Relaxed structures from a DFT study of a neutral Pb atom on Si's site in clean Si(001)-2×1, strained by −1.5% in its plane

They can include metastable forms and reference structures, such as a clean host or a free molecule. Learned potentials proposed many of the starting structures, and made any amorphous part.

A slab (H32PbSi223), relaxed in r2SCAN+rVV10 with the first 64 atoms held:
256
Lattice="15.1441 0 0 0 15.1441 0 0 0 32.5" pbc="T T F"
H 1.122 1.893 6
H 2.664 1.893 6
H 4.908 1.893 6
H 6.45 1.893 6
H 8.694 1.893 6
H 10.236 1.893 6
H 12.48 1.893 6
H 14.022 1.893 6
H 1.122 5.679 6
H 2.664 5.679 6
H 4.908 5.679 6
H 6.45 5.679 6
H 8.694 5.679 6
H 10.236 5.679 6
H 12.48 5.679 6
H 14.022 5.679 6
H 1.122 9.465 6
H 2.664 9.465 6
H 4.908 9.465 6
H 6.45 9.465 6
H 8.694 9.465 6
H 10.236 9.465 6
H 12.48 9.465 6
H 14.022 9.465 6
H 1.122 13.251 6
H 2.664 13.251 6
H 4.908 13.251 6
H 6.45 13.251 6
H 8.694 13.251 6
H 10.236 13.251 6
H 12.48 13.251 6
H 14.022 13.251 6
Si 0 1.893 6.98
Si 3.786 1.893 6.98
Si 7.572 1.893 6.98
Si 11.358 1.893 6.98
Si 0 5.679 6.98
Si 3.786 5.679 6.98
Si 7.572 5.679 6.98
Si 11.358 5.679 6.98
Si 0 9.465 6.98
Si 3.786 9.465 6.98
Si 7.572 9.465 6.98
Si 11.358 9.465 6.98
Si 0 13.251 6.98
Si 3.786 13.251 6.98
Si 7.572 13.251 6.98
Si 11.358 13.251 6.98
Si 0 0 8.354
Si 3.786 0 8.354
Si 7.572 0 8.354
Si 11.358 0 8.354
Si 0 3.786 8.354
Si 3.786 3.786 8.354
Si 7.572 3.786 8.354
Si 11.358 3.786 8.354
Si 0 7.572 8.354
Si 3.786 7.572 8.354
Si 7.572 7.572 8.354
Si 11.358 7.572 8.354
Si 0 11.358 8.354
Si 3.786 11.358 8.354
Si 7.572 11.358 8.354
Si 11.358 11.358 8.354
Si 1.893 0 9.723
Si 5.679 0 9.73
Si 9.465 0 9.723
Si 13.251 0 9.73
Si 1.893 3.786 9.723
Si 5.679 3.786 9.729
Si 9.465 3.786 9.722
Si 13.251 3.787 9.729
Si 1.893 7.572 9.722
Si 5.679 7.572 9.729
Si 9.465 7.572 9.722
Si 13.251 7.572 9.729
Si 1.893 11.358 9.723
Si 5.679 11.358 9.729
Si 9.465 11.358 9.722
Si 13.251 11.358 9.729
Si 1.893 1.893 11.094
Si 5.68 1.894 11.106
Si 9.465 1.893 11.093
Si 13.25 1.894 11.106
Si 1.893 5.679 11.093
Si 5.679 5.679 11.106
Si 9.465 5.679 11.092
Si 13.25 5.679 11.106
Si 1.893 9.465 11.093
Si 5.679 9.465 11.106
Si 9.465 9.465 11.092
Si 13.25 9.465 11.106
Si 1.893 13.251 11.094
Si 5.68 13.251 11.106
Si 9.465 13.251 11.092
Si 13.25 13.25 11.106
Si 0.007 1.894 12.473
Si 3.78 1.894 12.474
Si 7.58 1.894 12.473
Si 11.35 1.894 12.473
Si 0.007 5.68 12.472
Si 3.779 5.68 12.473
Si 7.58 5.679 12.473
Si 11.349 5.68 12.473
Si 0.007 9.464 12.472
Si 3.779 9.465 12.473
Si 7.58 9.464 12.473
Si 11.349 9.465 12.473
Si 0.007 13.249 12.473
Si 7.58 13.25 12.474
Si 3.78 13.251 12.474
Si 11.349 13.251 12.474
Si 0.006 0 13.844
Si 3.774 0.001 13.848
Si 7.582 0 13.846
Si 11.34 0 13.846
Si 0.016 3.788 13.847
Si 3.779 3.788 13.848
Si 7.59 3.787 13.848
Si 11.348 3.788 13.848
Si 0.007 7.572 13.848
Si 3.771 7.573 13.848
Si 7.581 7.572 13.849
Si 11.339 7.572 13.848
Si 0.016 11.355 13.847
Si 3.779 11.357 13.848
Si 7.59 11.356 13.848
Si 11.348 11.357 13.848
Si 1.888 0 15.238
Si 5.68 0 15.2
Si 9.459 0 15.247
Si 13.244 0 15.194
Si 1.898 3.789 15.246
Si 5.686 3.788 15.197
Si 9.469 3.788 15.25
Si 13.255 3.79 15.196
Si 1.888 7.572 15.246
Si 5.675 7.572 15.198
Si 13.244 7.572 15.196
Si 1.898 11.355 15.246
Si 5.686 11.356 15.197
Si 9.469 11.356 15.25
Si 13.255 11.354 15.196
Si 9.459 7.572 15.251
Si 1.892 1.891 16.622
Si 5.685 1.897 16.562
Si 9.465 1.894 16.632
Si 13.25 1.895 16.557
Si 1.894 5.682 16.632
Si 5.681 5.68 16.563
Si 9.464 5.68 16.638
Si 13.246 5.682 16.563
Si 1.894 9.463 16.632
Si 5.681 9.464 16.564
Si 9.464 9.464 16.638
Si 13.246 9.462 16.563
Si 5.685 13.248 16.562
Si 13.25 13.249 16.556
Si 1.892 13.253 16.622
Si 9.465 13.251 16.632
Si 3.82 1.89 17.959
Si 7.54 1.901 17.977
Si 11.395 1.895 17.968
Si 15.108 1.892 17.962
Si 3.824 5.683 17.971
Si 7.535 5.681 17.979
Si 11.392 5.684 17.979
Si 15.106 5.68 17.968
Si 3.824 9.461 17.972
Si 7.535 9.464 17.979
Si 11.392 9.459 17.979
Si 15.106 9.465 17.968
Si 7.54 13.244 17.977
Si 11.395 13.248 17.967
Si 3.82 13.253 17.959
Si 15.108 13.253 17.962
Si 3.864 0 19.334
Si 7.539 0 19.341
Si 11.445 -0.001 19.336
Si 15.111 0 19.337
Si 3.814 3.781 19.331
Si 11.391 3.787 19.346
Si 15.065 3.783 19.335
Si 15.107 7.572 19.342
Si 3.814 11.363 19.332
Si 11.391 11.357 19.345
Si 15.065 11.362 19.335
Si 7.5 3.793 19.361
Si 3.873 7.572 19.355
Si 7.539 7.572 19.357
Si 11.428 7.571 19.366
Si 7.501 11.352 19.361
Si 1.92 0.001 20.596
Si 9.499 -0.001 20.589
Si 1.865 3.786 20.597
Si 9.45 3.799 20.627
Si 1.918 7.573 20.6
Si 9.48 7.571 20.637
Si 9.451 11.344 20.627
Si 1.865 11.361 20.597
Si 5.702 0 20.815
Si 13.284 0 20.823
Si 5.637 3.778 20.817
Si 13.227 3.778 20.817
Si 5.715 7.572 20.847
Si 13.281 7.572 20.833
Si 5.637 11.366 20.818
Si 13.227 11.365 20.817
Si 1.892 1.893 21.948
Si 9.473 1.885 21.946
Si 1.886 5.679 21.949
Si 1.887 9.468 21.948
Si 1.891 13.253 21.949
Si 9.474 13.257 21.947
Si 9.463 5.685 22.006
Si 9.463 9.457 22.004
Si 5.67 1.886 22.232
Si 13.252 1.891 22.236
Si 5.659 5.66 22.241
Si 13.251 5.665 22.23
Si 5.66 9.485 22.241
Si 13.251 9.479 22.229
Si 5.67 13.258 22.233
Si 13.252 13.253 22.237
Si 3.68 1.78 23.504
Si 11.26 1.783 23.502
Si 0.101 2.002 23.501
Si 7.671 1.963 23.481
Si 7.64 5.419 23.483
Si 0.095 5.561 23.502
Si 3.671 5.789 23.506
Si 11.292 5.808 23.543
Si 11.291 9.339 23.542
Si 3.671 9.358 23.505
Si 0.096 9.579 23.5
Si 7.641 9.724 23.483
Si 0.1 13.138 23.502
Si 7.672 13.179 23.481
Si 3.681 13.367 23.505
Si 11.261 13.364 23.503
Si 8.584 -0.001 24.222
Si 2.785 3.783 24.246
Si 10.367 3.791 24.236
Si 0.979 7.57 24.243
Si 2.784 11.364 24.245
Si 10.368 11.356 24.237
Si 0.991 15.142 24.244
Pb 8.546 7.571 24.676
Si 3.201 0.001 25.003
Si 10.788 0.002 25.01
Si 8.153 3.7 24.991
Si 0.574 3.782 25.002
Si 3.193 7.573 25
Si 0.573 11.358 25.002
Si 8.154 11.443 24.991
Si 11.214 7.574 25.146

A slab (H32PbSi223), relaxed in r2SCAN+rVV10 with the first 64 atoms held:
256
Lattice="15.1441 0 0 0 15.1441 0 0 0 32.5" pbc="T T F"
H 1.122 1.893 6
H 2.664 1.893 6
H 4.908 1.893 6
H 6.45 1.893 6
H 8.694 1.893 6
H 10.236 1.893 6
H 12.48 1.893 6
H 14.022 1.893 6
H 1.122 5.679 6
H 2.664 5.679 6
H 4.908 5.679 6
H 6.45 5.679 6
H 8.694 5.679 6
H 10.236 5.679 6
H 12.48 5.679 6
H 14.022 5.679 6
H 1.122 9.465 6
H 2.664 9.465 6
H 4.908 9.465 6
H 6.45 9.465 6
H 8.694 9.465 6
H 10.236 9.465 6
H 12.48 9.465 6
H 14.022 9.465 6
H 1.122 13.251 6
H 2.664 13.251 6
H 4.908 13.251 6
H 6.45 13.251 6
H 8.694 13.251 6
H 10.236 13.251 6
H 12.48 13.251 6
H 14.022 13.251 6
Si 0 1.893 6.98
Si 3.786 1.893 6.98
Si 7.572 1.893 6.98
Si 11.358 1.893 6.98
Si 0 5.679 6.98
Si 3.786 5.679 6.98
Si 7.572 5.679 6.98
Si 11.358 5.679 6.98
Si 0 9.465 6.98
Si 3.786 9.465 6.98
Si 7.572 9.465 6.98
Si 11.358 9.465 6.98
Si 0 13.251 6.98
Si 3.786 13.251 6.98
Si 7.572 13.251 6.98
Si 11.358 13.251 6.98
Si 0 0 8.354
Si 3.786 0 8.354
Si 7.572 0 8.354
Si 11.358 0 8.354
Si 0 3.786 8.354
Si 3.786 3.786 8.354
Si 7.572 3.786 8.354
Si 11.358 3.786 8.354
Si 0 7.572 8.354
Si 3.786 7.572 8.354
Si 7.572 7.572 8.354
Si 11.358 7.572 8.354
Si 0 11.358 8.354
Si 3.786 11.358 8.354
Si 7.572 11.358 8.354
Si 11.358 11.358 8.354
Si 1.893 0 9.723
Si 5.679 0 9.729
Si 9.465 0 9.722
Si 13.251 0 9.729
Si 1.893 3.786 9.723
Si 5.679 3.786 9.729
Si 9.465 3.786 9.722
Si 13.251 3.786 9.729
Si 1.893 7.572 9.723
Si 5.679 7.572 9.729
Si 9.465 7.572 9.722
Si 13.251 7.572 9.73
Si 1.893 11.359 9.723
Si 5.679 11.358 9.729
Si 9.465 11.358 9.722
Si 13.251 11.358 9.729
Si 1.893 1.892 11.094
Si 5.68 1.893 11.105
Si 9.465 1.893 11.092
Si 13.25 1.893 11.105
Si 1.893 5.679 11.094
Si 5.68 5.679 11.106
Si 9.465 5.679 11.093
Si 13.251 5.679 11.106
Si 1.893 9.465 11.093
Si 5.68 9.465 11.106
Si 9.465 9.465 11.092
Si 13.251 9.465 11.106
Si 1.893 13.252 11.094
Si 5.68 13.251 11.105
Si 9.465 13.251 11.092
Si 13.25 13.251 11.105
Si 0.006 1.892 12.473
Si 3.78 1.892 12.473
Si 7.581 1.893 12.473
Si 11.349 1.893 12.473
Si 0.007 5.679 12.473
Si 3.779 5.68 12.474
Si 7.581 5.679 12.474
Si 11.35 5.68 12.474
Si 0.007 9.465 12.473
Si 3.779 9.465 12.473
Si 7.581 9.465 12.473
Si 11.35 9.465 12.473
Si 0.006 13.251 12.473
Si 3.78 13.252 12.473
Si 7.58 13.251 12.473
Si 11.35 13.252 12.473
Si 0.01 0 13.847
Si 3.782 0 13.849
Si 7.59 0 13.847
Si 11.348 0 13.848
Si 0.007 3.785 13.847
Si 3.771 3.786 13.847
Si 7.582 3.786 13.848
Si 11.34 3.786 13.847
Si 0.016 7.572 13.847
Si 3.78 7.572 13.849
Si 7.591 7.572 13.848
Si 11.349 7.573 13.848
Si 0.007 11.358 13.847
Si 3.771 11.359 13.847
Si 7.582 11.358 13.848
Si 11.34 11.359 13.847
Si 1.895 0 15.238
Si 5.69 0 15.201
Si 9.469 0 15.249
Si 13.25 0 15.202
Si 1.888 3.785 15.244
Si 5.675 3.786 15.196
Si 9.46 3.786 15.249
Si 13.244 3.784 15.195
Si 1.899 7.572 15.245
Si 5.688 7.572 15.198
Si 9.471 7.572 15.25
Si 13.255 7.572 15.197
Si 1.888 11.358 15.244
Si 5.676 11.358 15.196
Si 9.46 11.358 15.249
Si 13.244 11.359 15.195
Si 1.89 1.889 16.623
Si 5.684 1.896 16.563
Si 9.464 1.893 16.634
Si 13.243 1.895 16.565
Si 1.896 5.678 16.628
Si 5.684 5.678 16.562
Si 9.467 5.679 16.635
Si 13.251 5.677 16.559
Si 1.896 9.466 16.628
Si 5.685 9.466 16.562
Si 9.467 9.465 16.635
Si 13.251 9.467 16.559
Si 5.684 13.248 16.563
Si 13.243 13.249 16.565
Si 1.89 13.255 16.623
Si 9.464 13.251 16.633
Si 3.818 1.888 17.96
Si 7.54 1.899 17.979
Si 11.386 1.898 17.981
Si 15.106 1.889 17.964
Si 3.825 5.677 17.966
Si 7.539 5.68 17.976
Si 11.397 5.676 17.972
Si 15.109 5.678 17.964
Si 3.825 9.466 17.966
Si 7.539 9.465 17.977
Si 11.397 9.468 17.973
Si 15.109 9.467 17.964
Si 7.54 13.246 17.978
Si 11.387 13.246 17.98
Si 3.818 13.256 17.959
Si 15.106 13.255 17.963
Si 3.813 0 19.338
Si 7.483 0 19.344
Si 11.383 -0.001 19.349
Si 15.056 0 19.342
Si 3.864 3.778 19.331
Si 15.114 3.782 19.334
Si 3.827 7.572 19.339
Si 11.399 7.571 19.339
Si 15.069 7.572 19.334
Si 3.864 11.367 19.331
Si 15.114 11.363 19.334
Si 7.55 3.793 19.36
Si 11.428 3.791 19.361
Si 7.497 7.572 19.352
Si 7.551 11.352 19.36
Si 11.428 11.353 19.361
Si 1.859 0.001 20.599
Si 1.922 3.785 20.595
Si 1.871 7.573 20.593
Si 9.452 7.571 20.603
Si 1.922 11.363 20.595
Si 9.425 15.142 20.605
Si 9.493 3.814 20.651
Si 9.494 11.33 20.651
Si 5.639 0 20.825
Si 13.216 -0.001 20.829
Si 5.7 3.775 20.813
Si 13.288 3.778 20.819
Si 5.651 7.572 20.83
Si 13.232 7.572 20.816
Si 5.7 11.371 20.812
Si 13.288 11.367 20.819
Si 1.889 1.895 21.95
Si 1.897 5.681 21.944
Si 1.897 9.467 21.943
Si 9.453 1.89 21.965
Si 9.462 5.725 22.005
Si 9.462 9.418 22.002
Si 1.89 13.252 21.951
Si 9.453 13.252 21.969
Si 5.675 1.889 22.241
Si 13.249 1.891 22.242
Si 5.67 5.66 22.221
Si 13.27 5.672 22.218
Si 5.671 9.485 22.219
Si 13.27 9.471 22.218
Si 5.675 13.255 22.241
Si 13.249 13.252 22.243
Si 0.099 1.779 23.506
Si 7.657 1.754 23.523
Si 3.68 2.004 23.503
Si 11.255 1.996 23.508
Si 3.688 5.558 23.497
Si 11.302 5.585 23.506
Si 7.635 5.746 23.509
Si 0.108 5.79 23.496
Si 0.108 9.352 23.495
Si 7.636 9.402 23.505
Si 3.687 9.583 23.494
Si 11.3 9.556 23.504
Si 3.682 13.138 23.505
Si 11.255 13.145 23.512
Si 0.099 13.363 23.507
Si 7.656 13.394 23.527
Si 2.792 -0.001 24.247
Si 0.989 3.784 24.246
Si 8.554 3.759 24.199
Si 2.806 7.571 24.231
Si 0.992 11.358 24.244
Si 8.553 11.388 24.201
Si 10.356 -0.001 24.261
Si 10.53 7.571 24.374
Si 0.58 -0.001 25.003
Si 8.144 0.003 25.036
Si 3.202 3.785 25.002
Si 10.762 3.793 24.977
Si 0.594 7.572 24.992
Si 10.761 11.347 24.978
Si 3.205 11.356 25.001
Pb 8.019 7.576 25.54

A slab (H32PbSi223), relaxed in r2SCAN+rVV10 with the first 64 atoms held:
256
Lattice="15.1441 0 0 0 15.1441 0 0 0 32.5" pbc="T T F"
H 1.122 1.893 6
H 2.664 1.893 6
H 4.908 1.893 6
H 6.45 1.893 6
H 8.694 1.893 6
H 10.236 1.893 6
H 12.48 1.893 6
H 14.022 1.893 6
H 1.122 5.679 6
H 2.664 5.679 6
H 4.908 5.679 6
H 6.45 5.679 6
H 8.694 5.679 6
H 10.236 5.679 6
H 12.48 5.679 6
H 14.022 5.679 6
H 1.122 9.465 6
H 2.664 9.465 6
H 4.908 9.465 6
H 6.45 9.465 6
H 8.694 9.465 6
H 10.236 9.465 6
H 12.48 9.465 6
H 14.022 9.465 6
H 1.122 13.251 6
H 2.664 13.251 6
H 4.908 13.251 6
H 6.45 13.251 6
H 8.694 13.251 6
H 10.236 13.251 6
H 12.48 13.251 6
H 14.022 13.251 6
Si 0 1.893 6.98
Si 3.786 1.893 6.98
Si 7.572 1.893 6.98
Si 11.358 1.893 6.98
Si 0 5.679 6.98
Si 3.786 5.679 6.98
Si 7.572 5.679 6.98
Si 11.358 5.679 6.98
Si 0 9.465 6.98
Si 3.786 9.465 6.98
Si 7.572 9.465 6.98
Si 11.358 9.465 6.98
Si 0 13.251 6.98
Si 3.786 13.251 6.98
Si 7.572 13.251 6.98
Si 11.358 13.251 6.98
Si 0 0 8.354
Si 3.786 0 8.354
Si 7.572 0 8.354
Si 11.358 0 8.354
Si 0 3.786 8.354
Si 3.786 3.786 8.354
Si 7.572 3.786 8.354
Si 11.358 3.786 8.354
Si 0 7.572 8.354
Si 3.786 7.572 8.354
Si 7.572 7.572 8.354
Si 11.358 7.572 8.354
Si 0 11.358 8.354
Si 3.786 11.358 8.354
Si 7.572 11.358 8.354
Si 11.358 11.358 8.354
Si 5.679 0 9.729
Si 9.465 0 9.722
Si 13.251 0.001 9.73
Si 1.893 3.786 9.723
Si 5.679 3.787 9.729
Si 9.465 3.786 9.722
Si 13.251 3.787 9.73
Si 1.893 7.571 9.722
Si 5.679 7.572 9.729
Si 9.465 7.572 9.722
Si 13.251 7.572 9.729
Si 1.894 11.359 9.723
Si 5.679 11.358 9.729
Si 9.465 11.358 9.722
Si 13.251 11.358 9.729
Si 1.893 15.142 9.724
Si 1.894 1.893 11.092
Si 5.68 1.894 11.105
Si 9.465 1.893 11.092
Si 13.251 1.894 11.107
Si 1.893 5.679 11.095
Si 5.68 5.68 11.106
Si 9.465 5.679 11.092
Si 13.25 5.68 11.107
Si 1.894 9.465 11.091
Si 5.68 9.465 11.105
Si 9.465 9.465 11.091
Si 13.25 9.465 11.106
Si 1.893 13.249 11.097
Si 5.68 13.251 11.106
Si 9.464 13.251 11.092
Si 13.249 13.251 11.106
Si 0.009 1.893 12.472
Si 3.78 1.894 12.472
Si 7.581 1.894 12.473
Si 11.349 1.893 12.474
Si 0.006 5.68 12.475
Si 3.78 5.681 12.474
Si 7.58 5.679 12.474
Si 11.349 5.68 12.473
Si 0.009 9.465 12.469
Si 3.78 9.465 12.471
Si 7.581 9.465 12.472
Si 11.349 9.465 12.473
Si 0.004 13.248 12.475
Si 3.781 13.252 12.476
Si 7.58 13.25 12.475
Si 11.348 13.25 12.473
Si 0.018 0 13.846
Si 3.782 0.003 13.848
Si 7.591 0.001 13.847
Si 11.348 -0.001 13.846
Si 0.006 3.786 13.848
Si 3.771 3.787 13.846
Si 7.581 3.786 13.848
Si 11.339 3.787 13.847
Si 0.016 7.576 13.847
Si 3.779 7.575 13.847
Si 7.59 7.573 13.848
Si 11.347 7.573 13.849
Si 0.003 11.352 13.849
Si 3.774 11.356 13.847
Si 7.581 11.356 13.849
Si 11.338 11.357 13.847
Si 1.901 0.004 15.244
Si 5.689 0.004 15.199
Si 9.47 0 15.249
Si 1.889 3.791 15.243
Si 5.675 3.787 15.197
Si 13.242 3.783 15.196
Si 1.898 7.58 15.244
Si 5.686 7.575 15.197
Si 13.254 7.572 15.195
Si 13.239 11.342 15.199
Si 1.889 11.364 15.239
Si 5.678 11.354 15.201
Si 13.256 15.139 15.191
Si 9.459 3.787 15.25
Si 9.468 7.572 15.251
Si 9.459 11.354 15.251
Si 13.262 13.24 16.548
Si 1.892 1.898 16.626
Si 5.688 1.897 16.567
Si 9.466 1.893 16.635
Si 13.243 1.886 16.557
Si 1.893 5.687 16.625
Si 5.679 5.682 16.559
Si 9.463 5.68 16.636
Si 13.25 5.679 16.555
Si 1.887 9.477 16.625
Si 5.686 9.462 16.571
Si 9.461 9.462 16.642
Si 13.226 9.452 16.576
Si 9.467 13.249 16.631
Si 1.905 13.254 16.626
Si 5.684 13.251 16.558
Si 3.823 1.905 17.963
Si 7.545 1.9 17.984
Si 11.391 1.883 17.978
Si 15.102 1.891 17.958
Si 3.821 5.699 17.965
Si 7.531 5.684 17.974
Si 11.397 5.675 17.968
Si 15.109 5.682 17.961
Si 11.37 9.433 18.007
Si 3.817 9.493 17.962
Si 7.541 9.459 17.993
Si 15.098 9.471 17.96
Si 11.408 13.231 17.951
Si 15.12 13.249 17.958
Si 3.832 13.264 17.972
Si 7.536 13.252 17.971
Si 3.831 0.018 19.343
Si 3.861 3.804 19.33
Si 11.446 3.788 19.342
Si 15.103 3.784 19.327
Si 3.798 7.603 19.328
Si 15.046 7.579 19.328
Si 11.441 11.352 19.345
Si 15.12 11.361 19.337
Si 7.5 15.142 19.349
Si 11.406 15.112 19.327
Si 15.078 15.141 19.329
Si 7.554 3.8 19.358
Si 11.34 7.527 19.393
Si 7.492 7.56 19.372
Si 3.882 11.377 19.354
Si 7.544 11.363 19.353
Si 1.875 0.01 20.596
Si 1.91 3.784 20.583
Si 9.514 3.763 20.619
Si 1.844 7.594 20.588
Si 9.497 11.321 20.608
Si 1.929 11.363 20.602
Si 9.459 15.066 20.587
Si 9.392 7.436 20.704
Si 5.658 0.031 20.832
Si 5.703 3.801 20.812
Si 13.285 3.793 20.825
Si 5.622 7.632 20.813
Si 13.213 7.567 20.82
Si 5.724 11.387 20.849
Si 13.292 11.363 20.818
Si 13.238 15.132 20.804
Si 9.508 1.826 21.886
Si 1.813 5.687 21.906
Si 9.478 9.407 21.927
Si 1.903 13.261 21.943
Si 1.908 1.902 21.953
Si 1.899 9.473 21.963
Si 9.475 13.201 21.995
Si 9.439 5.54 22.138
Si 5.697 1.934 22.242
Si 13.277 1.879 22.206
Si 5.519 5.721 22.157
Si 13.241 5.689 22.245
Si 13.264 9.466 22.218
Si 13.264 13.254 22.234
Si 5.695 9.499 22.273
Si 5.696 13.294 22.258
Si 7.747 1.907 23.408
Si 3.576 5.593 23.443
Si 0.107 1.78 23.498
Si 3.702 2.046 23.513
Si 11.29 1.977 23.451
Si 0.077 5.795 23.499
Si 0.097 9.356 23.509
Si 7.736 9.539 23.482
Si 3.693 9.612 23.531
Si 11.271 9.553 23.461
Si 11.29 13.123 23.531
Si 3.688 13.177 23.5
Si 0.114 13.367 23.494
Si 11.307 5.544 23.585
Si 7.664 13.525 23.565
Pb 7.281 6.009 24.127
Si 2.797 0.041 24.241
Si 0.98 3.791 24.238
Si 8.711 3.884 24.19
Si 2.761 7.614 24.234
Si 0.988 11.361 24.249
Si 8.624 11.548 24.196
Si 10.392 15.139 24.231
Si 10.41 7.572 24.288
Si 0.586 0.005 24.997
Si 8.188 0.18 24.996
Si 10.893 3.711 25.041
Si 3.193 3.834 24.992
Si 0.558 7.574 25.002
Si 10.814 11.328 25.005
Si 3.199 11.399 25.006
Si 8.36 8.107 25.31
